formula & space group & functional & result \\
\hline
Gd₄Zr₃O₁₂ & P1 & r2SCAN shifted to the HSE06 gap & refractive index at long wavelengths 2.03; electronic permittivity 4.11; refractive index at 589 nm 2.06; birefringence at long wavelengths 0.041; birefringence at 589 nm 0.044; Abbe number 43 \\
BaAmCl6 & R-3 & r2SCAN+rVV10 shifted to the HSE06 gap & refractive index at long wavelengths 1.88; electronic permittivity 3.52; refractive index at 589 nm 2.06; birefringence at long wavelengths 0.029; birefringence at 589 nm 0.062; onset of direct absorption at 1 per μm 2.18 eV \\
K₂TcI₆ & P2₁/c & r2SCAN+rVV10 shifted to the HSE06 gap & refractive index at long wavelengths 2.34; electronic permittivity 5.49; refractive index at 589 nm 3.05; birefringence at long wavelengths 0.013; birefringence at 589 nm 0.130; onset of direct absorption at 1 per μm 2.07 eV \\
ZnV₃O(PO₄)₃ & P2₁/m & r2SCAN+U shifted to the HSE06 gap & refractive index at long wavelengths 1.80; electronic permittivity 3.24; refractive index at 589 nm 1.83; birefringence at long wavelengths 0.064; birefringence at 589 nm 0.074; onset of direct absorption at 1 per μm 3.42 eV \\
Na₂Mg₂FeH₈ & Pbam & r2SCAN shifted to the HSE06 gap & refractive index at long wavelengths 1.81; electronic permittivity 3.26; refractive index at 589 nm 1.84; birefringence at long wavelengths 0.084; birefringence at 589 nm 0.092; Abbe number 31 \\
Ba2La3Ti3NbO15 & P3c1 & r2SCAN shifted to the HSE06 gap & refractive index at long wavelengths 2.17; electronic permittivity 4.72; refractive index at 589 nm 2.23; birefringence at long wavelengths 0.126; birefringence at 589 nm 0.139; Abbe number 28 \\
CrSn₂F₆ & C2/c & r2SCAN+U+rVV10 shifted to the HSE06 gap & refractive index at long wavelengths 1.83; electronic permittivity 3.35; refractive index at 589 nm 1.88; birefringence at long wavelengths 0.048; birefringence at 589 nm 0.056; Abbe number 21 \\
La(H2PO2)3 & P-1 & r2SCAN shifted to the HSE06 gap & refractive index at long wavelengths 1.64; electronic permittivity 2.68; refractive index at 589 nm 1.65; birefringence at long wavelengths 0.022; birefringence at 589 nm 0.023; Abbe number 60 \\
Tl₂CuAuCl₆ & I4/mmm & r2SCAN+rVV10 shifted to the HSE06 gap & refractive index at long wavelengths 4.13; electronic permittivity 17.0; birefringence at long wavelengths 2.531; birefringence at 589 nm 1.765; onset of direct absorption at 1 per μm 0.60 eV; calculated onset above band gap 0.12 eV \\
russellite Bi₂WO₆ & - & r2SCAN shifted to the HSE06 gap & refractive index at long wavelengths 2.34; electronic permittivity 5.48; refractive index at 589 nm 2.43; birefringence at long wavelengths 0.051; birefringence at 589 nm 0.063; Abbe number 22 \\
Sr₅Sb₂O₂ & Ima2 & r2SCAN+rVV10 shifted to the HSE06 gap & refractive index at long wavelengths 2.51; electronic permittivity 6.31; refractive index at 589 nm 3.14; birefringence at long wavelengths 0.033; birefringence at 589 nm 0.106; onset of direct absorption at 1 per μm 2.04 eV \\
SmHoO₂Se & P2₁/m & r2SCAN shifted to the HSE06 gap & refractive index at long wavelengths 2.22; electronic permittivity 4.94; refractive index at 589 nm 2.31; birefringence at long wavelengths 0.125; birefringence at 589 nm 0.154; Abbe number 20 \\
AgSb2O6 & C2/m & r2SCAN shifted to the HSE06 gap & refractive index at long wavelengths 2.42; electronic permittivity 5.87; refractive index at 589 nm 4.53; birefringence at long wavelengths 0.581; birefringence at 589 nm 3.773; onset of direct absorption at 1 per μm 1.90 eV \\
PbCdI2Br2 & C2/m & r2SCAN shifted to the HSE06 gap + SOC & refractive index at long wavelengths 2.27; electronic permittivity 5.16; refractive index at 589 nm 2.42; birefringence at long wavelengths 0.135; birefringence at 589 nm 0.192; Abbe number 10 \\
Cs2VBr4F2 & C2/m & r2SCAN+U+rVV10 shifted to the HSE06 gap & refractive index at long wavelengths 1.88; electronic permittivity 3.52; refractive index at 589 nm 1.98; birefringence at long wavelengths 0.178; birefringence at 589 nm 0.258; onset of direct absorption at 1 per μm 2.48 eV \\
AuF2 & Cmce & r2SCAN+rVV10 shifted to the HSE06 gap & refractive index at long wavelengths 2.32; electronic permittivity 5.37; refractive index at 589 nm 2.90; birefringence at long wavelengths 0.918; birefringence at 589 nm 1.698; onset of direct absorption at 1 per μm 2.50 eV \\